Computed values

When a C atom (bonded to 3 C and Ru; one of 2 alike) of intact adsorbed Ru(EtCp)2 on F-terminated amorphous HfO₂ (6.7 F nm⁻²) (adsorption density 0.84 nm⁻²) is calculated with PBEsol ΔSCF on r²SCAN+rVV10 geometries (remark: its lab check passed, but had no case like this; one small patch, and a learned potential made the glass; the surface is metastable, as it has a lower form), the core-level C 1s binding energy (from the vacuum level of the adsorbate-free surface, calibrated to one measured line) is 290.32 eV.
We ran PBEsol ΔSCF on r²SCAN+rVV10 geometries on a C atom (in C5H5FeO3; bonded to H, 2 C and Fe; one of 3 alike) of the adsorbed product of the step O-Fe(C5H5)* + O3 → O-Fe(C5H5O3)* (earlier: FeCp2 binds at O-H and loses Cp as CpH) on α-cristobalite SiO₂(101) surface with 4.9 single silanol groups per nm² (adsorption density 0.61 nm⁻²) (remark: its lab check passed, but had no case like this; the product may have lower forms; less sure, as electrons probably drifted into a level that the hole pulls down) and found that its core-level C 1s binding energy (from the vacuum level of the adsorbate-free surface, calibrated to one measured line) is 290.40 eV.
When a C atom (bonded to 3 H and N; one of 8 alike) of intact adsorbed Ti(NMe2)4 on hydroxylated m-ZrO₂(1̄11) slab with 4.5 bridge-bonded OH per nm² of surface (adsorption density 0.75 nm⁻²) is calculated with PBEsol ΔSCF on r²SCAN+rVV10 geometries (remark: its lab check passed, but had no case like this; a bond of the surface opens), the core-level C 1s binding energy (from the vacuum level of the adsorbate-free surface, calibrated to one measured line) is 289.96 eV.
When a C atom (bonded to 3 H and C) of intact adsorbed EtOH on bare α-Al2O3(1-102) (coverage 0.82 per nm²) is calculated with r²SCAN ΔSCF on r²SCAN+rVV10 geometries, the core-level C 1s binding energy (from the vacuum level of the adsorbate-free surface, calibrated to one measured line) is 290.56 eV.
We ran r²SCAN ΔSCF on r²SCAN+rVV10 geometries on a C atom (bonded to 3 H and C) of intact adsorbed HNEtMe on Ru(0001), with a quarter layer of O in hcp hollows (2×2) (coverage 0.99 per nm²) (remark: its lab check passed, but had no case like this; the hole is probably overscreened in this small cell) and found that its core-level C 1s binding energy (from the Fermi level, calibrated to one measured line) is 285.23 eV.